## CoCp2 adsorbed on bare α-Al2O3(0001), molecularly adsorbed at 0.73 per nm²
r2SCAN+rVV10 results
remark: partly dissociated, with a bond stretched by over 18%; a dense layer's value rather than a lone molecule's
shortest bond from adsorbate Co to surface O: 2.01 Å
shortest bond from adsorbate C to surface Al: 2.07 Å
largest change in Co-C bond length on adsorption: 2.077 Å
largest change in C-C bond length on adsorption: 0.050 Å